We ran r2SCAN on CdHg11S12 (Pm) (remark: doubtful: it includes the strain energy of another functional's geometry) and found that its energy of mixing from CdS and HgS in the R3m structure is 1.055 meV/atom.